First-principles data

When an Al atom (in CH3AlCl; bonded to C and Cl, and to 2 N and Ga of the surface) of reacted AlMe2Cl (split into CH3AlCl (on Ga and N) and CH3 (on Ga)) on GaN(10-10) (clean surface) (coverage 1.01 per nm²) is calculated with r²SCAN+rVV10 (remark: other products may be lower), the Al–C bond length is 1.94 angstrom, the Al–Cl bond length is 2.30 angstrom, the smallest r(Al–N) to a substrate atom is 1.94 angstrom, the longest Al–N(surf) bond length is 1.96 angstrom, the Al–Ga(surf) bond length is 2.54 angstrom and the Δz above the uppermost heavy atom of the adsorbate-free surface is 1.4 angstrom.